Ni6Ag2CoCu3Sn4 [Cm] by r2SCAN meta-GGA (remark: doubtful) → energy of mixing ΔE_mix (reference states: Ni3AgCu2Sn2 and Ni3AgCo2Sn2, both in space group Pm) 7.863 meV atom⁻¹
Ni3AgCoCuSn2 [Pm] by HSE06 hybrid DFT (remark: doubtful: it includes the strain energy of another functional's geometry) → energy of mixing ΔE_mix (reference states: Ni3AgCu2Sn2 and Ni3AgCo2Sn2, both in space group Pm) 13.27 meV atom⁻¹
Ni6Ag2Co3CuSn4 [Cm] by r2SCAN meta-GGA (remark: doubtful) → energy of mixing ΔE_mix (reference states: Ni3AgCu2Sn2 and Ni3AgCo2Sn2, both in space group Pm) 10.65 meV atom⁻¹